{"formula": "PbMn2Cl6", "sg": "P-31m", "xc": "HSE06", "calculated E_gap [eV]": 4.26}
{"formula": "In6N5As", "sg": "P31m", "case": "-2.4% [11-20] uniaxial strain, lateral dimensions fixed", "xc": "HSE06", "calculated E_gap [eV]": 0.36}
{"formula": "α-tellurium dioxide", "case": "biaxially strained by +1% in the (001) plane", "xc": "r2SCAN", "harmonic mean of the directional hole effective masses [m0]": 2.615, "median energy of optical transitions [eV]": 6.457, "strain-induced change in total energy [meV atom⁻¹]": 0.534, "mean in-plane stress (negative in compression) [GPa]": 0.908}
{"formula": "U2BiN2", "sg": "I4/mmm", "case": "+2.4% biaxial strain in the (001) plane", "xc": "PBEsol", "strain perpendicular to the (001) plane [%]": -2.380}